| crystal | space group | case | functional | result |
|---|---|---|---|---|
| Pd5Ag3 | Fmmm | (110) surface, 11.4 Å film | DFT-PBEsol | DOS within ~0.2 eV of EF 0.877 states/eV per atom |
| Cr9W2Mo2 | R3m | - | hybrid DFT (HSE06) | calculated VBM–CBM gap 0.00 eV |